Simulation summary

According to HISS, an O vacancy near the SiO2/Al0.25Ga0.75N interface, polar faces of Al0.25Ga0.75N (5.9 Å into the amorphous SiO2 from interface 1, the metal face, (0001), of Al0.25Ga0.75N against SiO2, total charge 0, reaction: among the atoms of Si-Si + a free H atom, a step that forms Si-H) (remark: one path at one site in one model; a more direct path may be much lower; a doubtful saddle; no saddle lies above both ends; not checked against measurements) has an activation energy of the reverse reaction of 3.46 eV. At the r2SCAN level, Se-substituted InN (P63mc, N-site dopant fraction 6.25%, dopant concentration 2.0×10²¹ cm⁻³) (neutral dopants in a periodic supercell, undoped r2SCAN lattice parameters) (remark: not checked against measurements) shows a spin–orbit coupling (SOC) contribution to the Fermi level position above the conduction band bottom for rigid-band filling of the pure host to the same electron density of -0.002 eV. At the PBEsol level, the band of the antisymmetric C-H stretch of CH3 bonded to three Ru (4 modes per cell) at the reacting site before the step AlMe2* → AlMe* + Me* (earlier: AlMe3 monomer dissociates at its bond to Me) on Ru(0001) (clean) (1.0 nm² supercell) (remark: one Me had left the Al atom beforehand, which the equation doesn't show; other bonds also changed, which the equation doesn't show) shows an average interatomic distance in the bonds that stretch of 1.135 Å. At the HSE06 level, interstitial O near the a-Al2O3/a-InGaZnO4 interface (4.4 Å deep in the amorphous InGaZnO4 measured from interface #1, number of bonds: 2 to O for charge +2 e, 2 to Ga and 1 to Zn for charge -2 e) (remark: one site in one model; the defect moves or rebonds away from this site; not converged with the cell's size; its depth differs with its charge; this method missed its lab check) shows an effective correlation energy U (negative for negative-U behavior), charge state 0 of 1.16 eV. According to r2SCAN ΔSCF on r2SCAN+rVV10 geometries, a C atom (in C8H20N2OTa; bonded to 3 H and C; one of 5 alike) of the adsorbed product of the step O-Ta(NtBu)(NEt2)2* + H2O → O-Ta(NtBu)(NEt2)(OH)* + HNEt2 (earlier: Ta(NtBu)(NEt2)3 binds at O-H and loses NEt2 as HNEt2) on amorphous InGaZnO4 surface at a coverage of 6.9 OH per nm² (surface coverage 0.86 nm⁻²) (remark: not checked against measurements; one small patch, and a learned potential made the glass; the surface is metastable, as it has a lower form; the product may have lower forms) has a core-level C 1s binding-energy shift (relative to C bonded to 3 H and C in gaseous Ta(NtBu)(NEt2)3, C-C 1.53 Å) of -0.64 eV, an initial-state part of the C 1s shift (relative to C bonded to 3 H and C in gaseous Ta(NtBu)(NEt2)3, C-C 1.53 Å) of 0.05 eV and a final-state (screening) part of the C 1s shift (relative to C bonded to 3 H and C in gaseous Ta(NtBu)(NEt2)3, C-C 1.53 Å) of -0.69 eV. According to RPBE//rev-vdW-DF2, *AlH(CH3)2Cl → *Al(CH3)2Cl + *H on Al3Ta(110) (Al-terminated) has an activation energy from the adsorbed reactant of 0.72 eV. According to binary-encounter-Bethe (BEB) theory on Hartree-Fock orbitals with an ωB97M-V threshold, gaseous AlMe2(iBu) (name: isobutyldimethylaluminium) (remark: this method missed its lab check) has a total electron ionization (EI) cross-section maximum of 19.9 Å². At the HSE06-D3(BJ) on r2SCAN+rVV10 geometries level, one Cl atom on free-standing monolayer 1H-MoS2 with O in place of one S of the upper face (where it lands from above) shows a total magnetization of 1 μB and a calculated electronic bandgap at the Gamma point (periodic sheet, 81 atoms) of 1.36 eV. According to harmonic transition-state theory on optB88-vdW//rev-vdW-DF2, the reaction Ti(N(CH3)2)2(Cp)* → Ti(N(CH3)2)(Cp)* + N(CH3)2* on Si/Ti-terminated C54-TiSi2(131) (axes a < b < c) (remark: the same calculation in rev-vdW-DF2 missed its lab check on barriers; no saddle was found on the path) has a base-10 logarithm of the forward reaction rate constant in s⁻¹ at 200 °C of 13.0, a base-10 logarithm of the forward reaction rate constant in s⁻¹ at 300 °C of 13.1, a base-10 logarithm of the forward reaction rate constant in s⁻¹ at 400 °C of 13.1 and a log10 of the site-normalized backward rate constant in s⁻¹ at unit coverages, 300 °C of 5.9. According to LDA, Mn on the Co site at the Σ3 (112)[1-10] symmetric tilt GB in CaF₂-type CoSi2 (segregant areal density 2.89 nm^-2) (remark: the solute changed the boundary's structure) has a magnetic moment of the Mn solute of 1.64 μB. According to DD-PBE0 on HSE06 geometries, Ga on Hf's site next to Ga on Hf's site in HfZrO4 in Pc (polar orthorhombic phase, Hf and Zr in alternate (001) planes, charge -1, spin 1/2, about C1 symmetry, nucleus: Zr with 7 O at 2.03 to 2.29 Å, 2.19 Å from the atom with the most spin) (remark: this charge is never the stable one; the isotropic part lacks core polarization) has a b(⁹¹Zr) (axial hf coupling, A∥ = a + 2b) of -0.46 MHz. According to rev-vdW-DF2, Hf(cyclo[CCHCHCHCH])CpCl2 adsorbed on Si-terminated HfSi(210) (axes b < c < a) (remark: an adsorbate's ring lies on the surface, and has nearly left its metal) has a nearest-neighbour Hf_ads–Si_surf distance of 2.78 Å, a shortest bond from adsorbate Hf to surface Hf of 3.48 Å, a nearest-neighbour C_ads–Si_surf distance of 2.03 Å, a nearest-neighbour C_ads–Hf_surf distance of 2.40 Å, a nearest-neighbour Cl_ads–Hf_surf distance of 2.57 Å and a longest Hf–C bond in the adsorbed species of 2.50 Å. At the PBEsol on HSE06 geometries level, the sulfur–hydrogen complex (S(Si)–H(i)) in Si-I (charge 0, spin 1/2, about C3v symmetry, nucleus: Si with 4 Si at 2.35 to 2.36 Å, 5.88 Å from the atom with the most spin, mean of 3 alike) (remark: the cell is far too small for this state) shows a ∫(ρ↑ − ρ↓) dV over the atom's Voronoi cell of 0.005 electrons. At the r2SCAN on r2SCAN+rVV10 geometries level, a Si atom (in C5H16NSi2; bonded to N and 2 C, and to Co of the surface) of reacted SiMe3(NHSiMe3) (split into C5H16NSi2 (on Co) and CH3 (on Co)) on Co(0001) (clean surface) (surface coverage 0.68 nm⁻²) (remark: other products may be lower) shows an initial-state Bader charge of Si (no core hole) of 2.18 e, a Si Bader charge (core-hole state, incl. hole charge) of 1.41 e and an adsorbate's uptake of Bader electrons in response to core ionisation (overstates the charge transfer) of 0.98. According to PW6B95-D3(BJ)//ωB97X-D3(BJ), the gas-phase abstraction Rh(EtCp)(chd) + F → Rh(cyclo[C(CHCH3)CHCHCHCH])(chd) + HF (chd: 1,3-cyclohexadiene) (remark: the same calculation in ωB97M-V missed its lab check on activation energies) has an activation enthalpy at 298 K relative to the separated reactants on the doublet surface of -160.1 kJ mol⁻¹. At the optB86b-vdW on r2SCAN geometries level, iron diffusing by the vacancy mechanism in Ti5Si3 (titanium silicide) in #193 (occupying the Ti lattice site, associated with a missing Ti atom) shows a local magnetic moment on Fe in the transition state of 1.13 μB. According to r2SCAN, GaN:Zn,Si (8.33 and 8.33 cat%, respectively), layered hexagonal structure with the layers fixed flat (lattice-matched in plane to wurtzite (0001), biaxially strained by +2%, one SQS supercell (Ga40Zn4Si4N48)) (remark: not checked against measurements) has an a of 3.233 Å and a cell parameter c of 4.853 Å. According to r2SCAN+rVV10, a shorted parallel-plate capacitor made of (0001)-oriented WZ AlN and (101)-oriented, oxygen-terminated RuO2 electrodes (8 cation planes thick, rutile RuO2 strained to fit the film, single domain, polarized from bottom to top, with one N moved from the film's outermost layer into the electrode at the top interface, one per 50 Å², neutral cell, planes counted from the interface that the polarization points away from) (remark: not checked against measurements; an electrode reconstructed) has a layer-projected DOS at the Fermi energy, cation layer 7 of 0.0041 per eV per cation and a layer-projected DOS at the Fermi energy, cation layer 8 of 0.017 per eV per cation. According to transition-state theory on ωB97M-V//r2SCAN+rVV10, the etch step *HfF5 + HF(g) → *HfF5-F + H (on 1 O) (HF splitting its H-F bond) on a-HfO2 with 6.7 F/nm² (at a site where one Hf atom starts bonded to F at 1.89, F at 2.06, F at 2.09, F at 2.15, F at 2.16, O at 1.96 Å, 1.19 nm² cell) (remark: not checked against measurements; one patch of a glass that a learned potential made; one site of one small amorphous model; the surface is metastable, as it has a lower form) has a log10 of the pseudo-first-order rate constant in s⁻¹ per free site, from the gas at 1 Torr and 250 °C of 4.9, a log10 of the pseudo-first-order rate constant in s⁻¹ per free site, from the gas at 1 Torr and 600 °C of 3.9, a log10 of the rate constant (s⁻¹) from the adsorbed state at 25 °C of 9.0, a log10 of the rate constant (s⁻¹) from the adsorbed state at 250 °C of 10.3 and a log10 of the rate constant (s⁻¹) from the adsorbed state at 600 °C of 11.0. At the HSE06-D3(BJ)//r2SCAN+rVV10 level, the etch step F(g) → F (on the site's own Ge), with the surface's Ge-F parted, and Si-F formed (the first reaction of F• near the Ge-Si back bond of (*Si)GeF3; once the site has reacted with 2 F2) on Si0.5Ge0.5(100)-(2×1), with one F on each dimer atom (at a site where one Ge atom starts bonded to F at 1.70, F at 1.74, F at 1.75, Si at 2.38 Å, 1.22 nm² cell) (remark: not checked against measurements; its electronic state is in doubt; one random arrangement of the alloy) shows an energy change from the separated reactants to the product of -3.28 eV. At the harmonic transition-state theory on r2SCAN+rVV10//rev-vdW-DF2 level, SiH3CH3* → SiH2CH3* + H* on Ni/Si-terminated NiSi(111) with 1.3 iPr-amd per nm² (1.54 nm² cell, iPr-amd: N,N'-diisopropylacetamidinate) (remark: the same calculation in rev-vdW-DF2 missed its lab check on clean surfaces' barriers; an adsorbed state may be short-lived; only an estimate, as no saddle converged) shows a base-10 logarithm of the forward reaction rate constant in s⁻¹ at 200 °C of 11.5, a base-10 logarithm of the forward reaction rate constant in s⁻¹ at 300 °C of 11.5 and a base-10 logarithm of the forward reaction rate constant in s⁻¹ at 400 °C of 11.5. According to rev-vdW-DF2, IrH(CO)4 on CO-precovered Ir(111) (5.8 CO/nm²) (1.03 nm² surface supercell) (remark: the layer rearranges into a higher form than its reference, and a lower one may exist; an adsorbed state may be short-lived; it may split as it lands) has a net atoms-in-molecules (AIM) charge of the adsorbate of -0.20 e, an adsorbate-induced work function change of -0.23 eV and a highest adsorbate normal-mode frequency (harmonic approximation) of 2082 cm⁻¹. According to HSE06, the boron–silicon complex (BSi–SiHf) in zircon-type HfSiO4 (charge 0, spin 1/2, about C1 symmetry, nucleus: Si with 4 O at 1.59 to 1.66 Å, 3.13 Å from the atom with the most spin) (remark: a lower, rearranged state exists; the isotropic part lacks core polarization) has a ²⁹Si HFC A_xx (principal value of smallest magnitude) of 5.97 MHz, a ²⁹Si principal hyperfine coupling constant (intermediate in magnitude) of 7.05 MHz and a largest-magnitude principal value of the ²⁹Si hyperfine tensor of 8.93 MHz. According to LDA on r2SCAN+rVV10 geometries, a shorted parallel-plate capacitor made of (0001)-oriented WZ Al0.75Y0.25N and (111)-oriented, nitrogen-terminated HfN electrodes (8 cation planes in the film, cation-ordered with zigzag chains of the minority species, lattice mismatch taken up by straining the rock-salt HfN, sharp-interface monodomain model) (remark: the same calculation in r2SCAN+rVV10 missed its lab check; an electrode reconstructed; includes any change in the interface's bonding) has a ferroelectric modulation of the electron barrier height (polarisation away from minus towards the electrode) of 0.73 eV. According to HSE06 on r2SCAN geometries, an O atom (neighbours Ga at 1.86 Å (which has 5 O), Ga at 1.87 Å (4 O), Zn at 1.94 Å (3 O); 2.48 Å from the defect) at an O vacancy with one H 2.8 Å away (charge -1; as H on metal; the missing O was bonded to 2 Ga and 1 Zn; the metals nearest to the vacant site are Ga at 1.5 Å, Ga at 1.5 Å, Zn at 2.6 Å, Ga at 3.5 Å and Zn at 3.5 Å) in amorphous Ga-Zn mixed oxide with a molar Ga-to-Zn ratio of 2:1 (remark: such values missed their lab check; a learned potential made the glass; metals trap two of the electrons) has a ¹⁷O QCC (C_Q) of 5.26 MHz and an asymmetry parameter η of the electric field gradient tensor of 0.61. According to r2SCAN, Os2Al3 in I4/mmm (remark: not checked against measurements) has a bulk ballistic G/A along [010] (T = 300 K) of 0.534 ×10¹⁵ S/m². At the LDA on PBEsol geometries level, randomly placed Al atoms on Ni sites in intermetallic Ni3Al in #221 (16% of Ni sites or 12.0 defects per 100 total sites, initial magnetic moments parallel) (remark: any ferromagnetism of this host is weak, and may not be real) shows a N(E_F) of 0.42 states/(eV atom). At the r2SCAN level, an O atom (bonded to 2 Ga and 1 Zn; 2.57 Å from the defect) at an O vacancy with one H 2.2 Å away (charge -1; as H on metal; the missing O was bonded to 2 Ga and 2 Zn; the metals nearest to the vacant site are Ga at 1.4 Å, Ga at 1.6 Å, Zn at 2.1 Å, Zn at 2.6 Å and Zn at 2.7 Å) in amorphous Ga-Zn mixed oxide with a molar Ga-to-Zn ratio of 1:1 (remark: such values missed their lab check; a learned potential made the glass; metals trap two of the electrons) shows a ¹⁷O QCC (C_Q) of 4.86 MHz and an asymmetry parameter η of the electric field gradient tensor of 0.79. According to r2SCAN, an Al vacancy near the Si3N4/Al0.25Ga0.75N interface, polar faces of Al0.25Ga0.75N (3.9 Å inside Al0.25Ga0.75N from its N-polar (000-1) interface with Si3N4 (interface 2), bonded to 4 N) (remark: one site in one model; the defect moves or rebonds away from this site; the same calculation in HSE06 missed its lab check) has a trap energy E_T − E_V for the +3/+1 transition, with respect to the Al0.25Ga0.75N valence band of 0.18 eV. At the RPBE on r2SCAN geometries level, Os on Ti's site in TiAl3 in I4/mmm (remark: not checked against measurements) shows a dissolution energy of Os with elemental bulk Os and Ti as reference states of 0.59 eV. According to r2SCAN+rVV10, the reaction Ca-O + NH3 → Ca-NH2 + H-O of one molecule with one Ca-O bond in vitreous CaMgSi2O6 (one 2.31 Å site chosen for low transition-state and product energies, attacked Ca having 6 O nearest neighbours, leaving O having 1 Si and 2 Ca, at angles of 108° and 132° to the bond) (remark: this method missed its lab check on reaction energies; a learned potential made the glass; other bonds change too; the search is unsure in glasses with a metal; the attacked bond doesn't fully break) has a reaction energy ΔE referenced to the isolated molecule and the bare glass, negative if favorable of 0.41 eV. At the B3LYP-D4/C-PCM level, the fourth transition state in the aqueous cleavage of the Si-N bond of SiF3-N(SiH3)2 (a cluster model of silicon nitride) by H3PO4 (2 further explicit waters, etchant at 1 mol/L, associative path; at this point: Si-O forms) shows a Si–N(leaving group) distance of 1.915 Å, an imaginary frequency magnitude of 65 cm⁻¹, a bond-forming Si–O distance of 2.738 Å and a ∠(forming bond, bond to LG) of 69 degrees.